Calculated properties

r2SCAN+rVV10 run on ZrO2 (polar orthorhombic Pca2₁) doped with Sr on 6.25% of the cation sublattice and charge-balanced by vacancies on 3.12% of O sites, in-plane lattice fixed to the polar phase's (111) plane at +2% biaxial strain, most stable orientation of this phase, one Zr30Sr2O62 special quasirandom structure (remark: the best-oriented polar phase is strongly distorted) finished: average Bader charge per Sr atom = 1.60 e, average Bader charge per Zr atom = 2.68 e, average Bader charge per O atom = -1.35 e
rev-vdW-DF2 run on CH2CCHC(CH2)O adsorbed on Al/Cu-terminated η2-CuAl(001) (axes b < c < a) finished: nearest surface Al distance from adsorbate C = 2.02 Å, nearest surface Cu distance from adsorbate C = 2.30 Å, nearest surface Al distance from adsorbate O = 1.86 Å, longest C-C bond length in the adsorbate = 1.49 Å, adsorbate C–O bond length = 1.32 Å